crystal; system; method; remark; minimum bond distance r_min(N–Si) [Å]; N-Si bond length (max) [Å]; N–Si bond length to the adsorbate [Å]
bare (0001)-oriented β-Si3N4 surface; "surface N atom (bonded to 3 Si, and to Si of the adsorbate; 0.1 Å below the adsorbate-free surface's top heavy atom) beside intact adsorbed SiH(NMe2)3, at a coverage of 0.67/nm²"; r2SCAN+rVV10; "the surface is metastable, as it has a lower form; at best metastable, as a reacted form is lower"; 1.71; 1.81; 2.22